Computed values

Q: What does r2SCAN meta-GGA give for BaY2WTe6 in P21/m, no. 11?
A: The cell volume per atom is 36.7 Å^3/atom.